DFT results

## (10-11)-oriented ZnNi₄O₈ surface in R-3m, outermost layer 2 O, subsurface 2 Ni
DFT (r2SCAN) results
electron work function: 7.46 eV

## (10-10)-oriented ScCuSi surface in P-62m, outermost layer half a plane of Cu, subsurface ScCuSi
DFT (r2SCAN) results
electron work function: 3.96 eV

## (100)-oriented Nb₃Cr₃N surface in Fd-3m, outermost layer Cr₂N₂, subsurface 2 Cr
DFT (r2SCAN) results
electron work function: 3.87 eV

## C₄H₈N₂O₃ in P2₁/c, point defect V_{N}⁰, site 4e at 0.12 0.59 0.34, N-rich
r²SCAN+rVV10 results
ΔEf: 2.80 eV